{"compound": "bond cleavage in (CH₃)₃CNH₂* to yield CH₃C(CH₂)(CH₃)NH₂* and H* on Ru(0001) with an acetylacetonate adlayer of 2.5 ligands nm⁻²", "system": "1.59 nm² cell, acac: acetylacetonate", "method": "r2SCAN+rVV10//rev-vdW-DF2", "remark": "the same calculation in rev-vdW-DF2 missed its lab check on clean surfaces' barriers; the clean surface's cell may differ in width", "ΔEa,app (covered − clean), with gas-phase reference states [eV]": 0.53}